When Cs2Bi2MnS5 (#62) is calculated with r²SCAN+rVV10, the hole mass along the b-axis is 3.8 m_0 and the c-axis hole effective mass is 6.4 m_0.